DFT results

r²SCAN run on manganese cobalt gallium carbide Mn3Co3Ga2C (P4_2/mmc) finished: formation enthalpy = -0.2 eV atom⁻¹